RPBE run on tetragonal zirconium disulfide in P4₂/nmc (remark: doubtful: it includes the strain energy of another functional's geometry) finished: energy relative to the Fm-3m structure = -60.88 meV/atom